monoclinic HfO2, H_i–F_O complex, on the O site with 3 Hf neighbours at a mean 2.08 Å, net spin 1 μB at charge +1 and 0 μB at charge 0, in a metastable form at charge 0 by hybrid DFT (HSE06) (remark: one charge is never the lowest (negative U); a lower electronic state was found; such energies were too low in their lab check) => vertical optical ionization energy, electron to the conduction band, initial charge state 0 1.07 eV
α-cristobalite SiO2 (101) with silanol number αOH = 4.9 nm⁻² (single silanols), O atom (in C6H20GeHfN3O3; bonded to Ge and Hf; accepting an H bond from O) of the adsorbed product of the step Ge-O-H* + Hf(NMe2)4 → Ge-O-Hf(NMe2)3* + HNMe2 (earlier: GeCl4 binds at O-H and loses Cl as HCl, then H2O replaces the grafted group's Cl with OH, releasing HCl (three times)), coverage 0.61 per nm² by HSE06 ΔSCF on r2SCAN+rVV10 geometries (remark: not checked against measurements; the product may have lower forms) => ΔEB(O 1s) relative to O bound to 2 H in H2O(g) -3.59 eV
substrate-free GeO2 film (tetragonal rutile, P42/mnm) with (100) orientation and 8 layers of cations, bare by LDA on r2SCAN+rVV10 geometries (remark: not checked against measurements) => surface energy σ (mean of both faces) 1.4 J/m², total energy minus that of the bulk rutile (P42/mnm) phase 270.2 meV per cation, absolute vacuum-level difference between the two surfaces 0.00 eV
Si(111), with one H on each top Si atom, etch step (*Si)3SiH + HF(g) → (*Si)3SiF + H2(g) (HF replacing H), 1.15 nm² cell by transition-state theory on r2SCAN+rVV10 (remark: this method missed its lab check on barriers) => log10 of the rate per empty site in s⁻¹ for gas-phase reactant at 1 Torr crossing the barrier at 25 °C -15.8, log10 of the rate per empty site in s⁻¹ for gas-phase reactant at 1 Torr crossing the barrier at 250 °C -7.5, log10 of the rate per empty site in s⁻¹ for gas-phase reactant at 1 Torr crossing the barrier at 600 °C -3.1, log10 of the rate coefficient in s⁻¹ for crossing the activation barrier from the adsorbed state, 25 °C -9.0
one Au atom on free-standing monolayer 1T-TiS2 with two S vacancies, one in each face and as close as they can be, at the transition state for passing through by r2SCAN+rVV10 (remark: the spin state depends on the k-mesh) => Au magnetic moment (Hirshfeld) 0.01 Bohr magnetons, total spin moment of the cell 2.73 Bohr magnetons
V3GeN (Cmcm, no. 63), r2SCAN structure, axes a < c < b by DFT (PBEsol) (remark: a lower, magnetic state may exist) => ballistic conductance per unit area across the (001) plane 0.655 ×10¹⁵ S/m², ballistic conductance per unit area across the (100) plane 0.623 ×10¹⁵ S/m², ballistic conductance per unit area across the (010) plane 0.534 ×10¹⁵ S/m², ballistic conductance per unit area across the (110) plane 0.622 ×10¹⁵ S/m², ballistic conductance per unit area across the (101) plane 0.665 ×10¹⁵ S/m², ballistic conductance per unit area across the (011) plane 0.667 ×10¹⁵ S/m²
amorphous In-Zn-O with In:Zn = 5:1, O atom (bonded to 3 In and 1 Zn; 2.95 Å from the defect) at an O vacancy holding two H (charge +2; as one H on metal and a hydroxyl; the missing O was bonded to 3 In; nearest metals In at 2.1 Å, In at 2.1 Å, In at 2.3 Å, In at 3.4 Å and In at 3.6 Å) by DFT (r2SCAN) (remark: not checked against measurements; a learned potential made the glass; includes a lasting rearrangement of the glass; without the cell's charged background, about 0.2 eV higher per unit of positive charge; with the core hole its sign may differ) => O 1s BE shift (initial state only) vs. mean O BE of the defect-free film 0.29 eV, O 1s binding energy shift without final-state effects, relative to the same atom in the absence of the defect 0.14 eV
[PbF4]2- in aqueous media, seesaw, singlet by ωB97M-V/SMD//B3LYP-D4 with no outer waters => E_HOMO -9.125 eV, LUMO level (possibly a diffuse orbital) 1.220 eV, solvation energy ΔE_solv in implicit solvent -900.7 kJ mol⁻¹, dipole moment (origin at the center of mass) 10.23 D
Al2SiO5 glass, reaction Si-O + NH3 → Si-NH2 + H-O of one molecule with one Si-O bond, at one 1.61 Å bond picked for a low transition state, with the attacked Si bonded to 4 O, and the leaving O to 1 Si and 1 Al at an angle of 122° to the bond by r2SCAN+rVV10 (remark: not checked against measurements; a learned potential made the glass; other bonds change too; the search is unsure in glasses with a metal) => reactant complex energy with respect to the isolated molecule and the empty glass -0.73 eV
La3Sn5 (Cmcm), r2SCAN structure, axes b < a < c by HSE06 + Boltzmann transport with a constant mean free path (remark: not checked against measurements) => transverse orbital magnetoresistance Δρ/ρ at Bλ = 100 T nm (averaged over three axes) 4.7 %, transverse orbital magnetoresistance Δρ/ρ at Bλ = 1000 T nm (averaged over three axes) 87 %, longitudinal orbital magnetoresistance Δρ/ρ at Bℓ = 100 T nm, averaged over three axes 2.5 %, longitudinal orbital magnetoresistance Δρ/ρ at Bℓ = 1000 T nm, averaged over three axes 36 %
AlCl3 on defective single-layer MoS2 (unsupported), with 1 in 16 S sites of the top S layer vacant, coverage 0.72 per nm², intact by r2SCAN+rVV10 (remark: not checked against measurements) => adsorption energy with respect to 1/2 Al2Cl6(g) -0.15 eV
Al3Sc (Pm-3m), free-standing 1.89 nm thick (111) film, 8 atomic layers, with 3.5 O atoms/nm² adsorbed in an ordered layer on the top face, 300 K, current along [10-1] by RPBE on rescaled r2SCAN geometries (remark: not checked against measurements) => conductance per unit width in the ballistic limit 7.92 G₀/nm, ballistic conductance normalised to cross-sectional area 0.321 ×10¹⁵ S/m², bulk-normalized ballistic conductance per area 0.572, σ/σ_bulk (same constant τ) 0.309, ballistic conductance relative to the clean film along the same crystal direction 0.847
surface reaction CH2C(O)O_ads → CH2CO_ads + O_ads on single-crystal Cu(111) by harmonic transition-state theory on rev-vdW-DF2 (remark: this method missed its lab check on barriers) => log10 of the forward rate coefficient in s⁻¹ at 200 °C 4.0, log10 of the forward rate coefficient in s⁻¹ at 300 °C 5.8, log10 of the forward rate coefficient in s⁻¹ at 400 °C 7.0, log10 of the reverse rate constant in s⁻¹ at 300 °C, per site at unit coverages 12.9
gaseous ScBr, name: scandium monobromide by binary-encounter-Bethe (BEB) theory on Hartree-Fock orbitals with an ωB97M-V threshold (remark: not checked against measurements; Hartree-Fock's electronic state may differ from DFT's; a ground state's spin is unsure) => total EI cross section (8 eV) 0.600 Å², total EI cross section (10 eV) 1.28 Å², total EI cross section (12 eV) 2.35 Å², total EI cross section (15 eV) 4.22 Å², total EI cross section (20 eV) 6.35 Å², total EI cross section (30 eV) 8.33 Å²
CH2CHCHNC adsorbed on Ni-terminated δ-Ni2Si(100) (axes b < a < c) by RPBE//rev-vdW-DF2 (remark: the same calculation in rev-vdW-DF2 missed its lab check) => E_form (ref. CH4(g), NH3(g), H2(g)) 6.35 eV
low-k organosilicate glass (SiCOH) with a 2:3 CH3:Si ratio (Si27C18O45H54 supercell), reaction Si-O + NH3 → Si-NH2 + H-O of one molecule with one Si-O bond, at one 1.61 Å bond picked as typical, with the attacked Si bonded to 4 O, and the leaving O to 2 Si at an angle of 139° to the bond by rev-vdW-DF2 on r2SCAN+rVV10 geometries (remark: not checked against measurements; the glass is a bond-switching model) => reactant complex energy with respect to the isolated molecule and the empty glass -0.16 eV